First-principles data

## CuMg2InS4 (I-42m)
HSE06+D3 results
computed least direct gap: 2.61 eV
density: 3.47 g/cm³
energy above competing phases: 66 meV/atom

## tetragonal Cd$_4$TeSe$_3$ (I$\bar{4}$2m)
HSE06 results
computed least direct gap: 1.47 eV

## tetragonal Mn$_3$O$_2$F$_4$ (P4$_2$/mnm)
HSE06 results
computed least direct gap: 3.06 eV

## trigonal Zn$_4$Ta$_2$O$_9$ (P$\bar{3}$c1)
HSE06 results
computed least direct gap: 4.88 eV
computed band gap with spin-orbit coupling: 4.77 eV

## tetragonal Ag$_2$GaBSe$_4$ (I$\bar{4}$)
HSE06 results
computed least direct gap: 1.94 eV
computed band gap with spin-orbit coupling: 1.88 eV
density: 5.76 g/cm³
energy above competing phases: 25 meV/atom

## hexagonal BaAs (P$\bar{6}$2m)
HSE06 results
computed least direct gap: 1.09 eV

## orthorhombic Sr$_2$PdO$_3$ (Immm)
HSE06 results
computed least direct gap: 2.31 eV

## tetragonal Na$_6$WN$_4$ (P4$_2$/nmc)
HSE06+D3 results
computed least direct gap: 2.71 eV
density: 4.20 g/cm³
energy above competing phases: 10 meV/atom

## Pb2Ti3O8 (P21/m), no spin
r²SCANh results
computed least direct gap: 3.63 eV
density: 6.20 g/cm³

## ilmenite LiNbO$_3$
r2SCAN results
computed least direct gap: 4.42 eV
lab value: LiNbO3 (R3c): smallest direct gap = 3.9 eV (single crystal, 298 K, direct transition)

## chalcopyrite BeSiAs$_2$
HSE06 results
computed least direct gap: 1.65 eV
density: 4.12 g/cm³
energy above competing phases: -111 meV/atom

## monoclinic ZnSbO$_2$Cl (P2$_1$/m)
HSE06 results
computed least direct gap: 4.25 eV

## monoclinic La$_2$O$_2$(SO$_4$) (C2/c)
HSE06 results
computed least direct gap: 7.00 eV
lab value: band gap = 5.3 eV (monoclinic)

## orthorhombic InCl$_2$ (Pnna)
HSE06 results
computed least direct gap: 4.13 eV
density: 3.01 g/cm³
energy above competing phases: 12 meV/atom
lab value: InCl2 (phase not stated): density = 3.655 g/cm³ (298 K)

## monoclinic CrSb$_2$S$_4$Br (C2/m)
HSE06 results
computed least direct gap: 1.77 eV
computed band gap with spin-orbit coupling: 1.74 eV

## monoclinic Pb$_3$(BO$_3$)$_2$ (C2/m)
HSE06 results
computed least direct gap: 4.15 eV
computed band gap with spin-orbit coupling: 3.83 eV
density: 6.95 g/cm³
energy above competing phases: 19 meV/atom

## rhombohedral CaVO$_2$ (R$\bar{3}$m)
HSE06 results
computed least direct gap: 3.33 eV

## tetragonal Hg$_4$BeSe$_5$ (I$\bar{4}$)
r²SCANh results
computed least direct gap: 0.60 eV
density: 7.65 g/cm³
energy above competing phases: 20 meV/atom

## rhombohedral PbNiF$_6$ (R$\bar{3}$)
HSE06 results
computed least direct gap: 2.93 eV
computed band gap with spin-orbit coupling: 2.93 eV

## rhombohedral InGaAsP (R3m)
HSE06 results
computed least direct gap: 0.66 eV

## orthorhombic CuSbTe$_2$ (Pnma)
HSE06 results
computed least direct gap: 1.06 eV

## GdMnO3 (Pnma)
HSE06 results
computed least direct gap: 1.80 eV

## orthorhombic ZnAlSbTe (Pmn2$_1$)
HSE06 results
computed least direct gap: 2.21 eV

## monoclinic RbNa$_2$ScCl$_6$ (C2)
HSE06 results
computed least direct gap: 5.85 eV
computed band gap with spin-orbit coupling: 5.80 eV

## monoclinic Ti$_3$GeO$_8$ (P2/m)
HSE06 results
computed least direct gap: 3.26 eV
density: 4.74 g/cm³
energy above competing phases: 28 meV/atom

## α-Mg$_3$Bi$_2$
r²SCAN+rVV10 results
computed least direct gap: 0.44 eV

## ZnAlPSe (R3m), no spin
HSEsol results
computed least direct gap: 2.86 eV
density: 3.96 g/cm³

## dolomite-type SrSn(BO$_3$)$_2$
r²SCANh results
computed least direct gap: 6.18 eV
computed band gap with spin-orbit coupling: 5.64 eV
density: 4.54 g/cm³
energy above competing phases: -15 meV/atom

## tetragonal MgHgS$_2$ (P$\bar{4}$m2)
HSE06 results
computed least direct gap: 2.12 eV

## orthorhombic GeH$_3$Cl (Cmc2$_1$)
HSE06 results
computed least direct gap: 6.02 eV

## monoclinic SbSe$_2$ (C2/m)
r²SCAN+rVV10 results
computed least direct gap: 0.96 eV

## rhombohedral Bi$_2$GeTe$_4$ (R$\bar{3}$m)
HSE06+D3 results
computed least direct gap: 0.77 eV
computed band gap with spin-orbit coupling: 0.06 eV
density: 7.82 g/cm³
energy above competing phases: 6 meV/atom
lab value: band gap = 0.18 eV, density = 7.512 g/cm³ (trigonal, X-ray density)